| Compound | Symmetry | Functional | Magnetic moment [μB per atom] |
|---|---|---|---|
| K$_3$Mo$_{10}$O$_{30}$ | C2/m | PBE | 0.00 |
| V$_2$CAs MAX phase | - | vdW-DF2 | 0.00 |